First-principles data

crystal; space group; method; result
Ag2CdGeS4; Pmn21; DD-RSH-CAM with spin-orbit coupling; calculated excess of the least direct gap over the band gap by DD-RSH-CAM 0.00 eV
Ag2HgSnTeSe3; P1; r2SCAN meta-GGA; "density 6.31 g/cm³; energy above competing phases 7 meV/atom; cohesive energy 2.68 eV/atom"